Computed values

gaseous WCp(CO), name: carbonyl(cyclopentadienyl)tungsten by ωB97M-V//ωB97X-D3(BJ) (remark: a ground state's spin is unsure) => sextet-to-doublet electronic energy change 0.13 eV, E_elec(S = 3/2) − E_elec(S = 5/2) 0.29 eV
gaseous Mo(C2H4)(CO)⁺, sextet, cation of: carbonyl(ethylene)molybdenum by PBE0-D3(BJ)//ωB97X-D3(BJ) (remark: the doublet is spin-contaminated, so the true gap may differ much; a ground state's spin is unsure) => sextet-to-doublet electronic energy change 0.46 eV